Computed values

Compound	Case	Functional	Remark	E_vac − E_VBM averaged over both surfaces [eV]	EA (average of both surfaces) [eV]	Computed band gap Eg (counting any surface states) [eV]
a free-standing (112) film of 8 cation layers cut from tetragonal (P42/nmc) ZrO2	indexed on a 3.6 × 3.6 × 5.2 Å cell, with 3 HCl taken up on each face per 37 Å² cell	r²SCAN+rVV10	not checked against measurements; it may have no barrier to the lower form; sensitive to the arrangement of H; only metastable; the k-mesh can miss a band edge	8.20	4.10	4.10
free-standing (110) slab of monoclinic (P21/c) HfO2 with 8 cation layers	with 3 × (O replaced by NH) on each face per 38 Å² cell	one-shot HSE06 on r²SCAN+rVV10 orbitals and geometries	not checked against measurements; sensitive to the arrangement of H; the k-mesh can miss a band edge	5.29	1.09	4.20
a free-standing (001) film of 6 cation layers cut from tetragonal (P42/nmc) Hf0.5Zr0.5O2	indexed on a 3.6 × 3.6 × 5.2 Å cell, Hf and Zr in alternate planes, with 4 H2O taken up on each face per 26 Å² cell	one-shot HSE06 on r²SCAN+rVV10 orbitals and geometries	not checked against measurements; the film left that phase as it relaxed, and what it became depends on the search; some molecules are loosely bound and turn easily; sensitive to the arrangement of H; the k-mesh can miss a band edge	8.02	2.11	5.91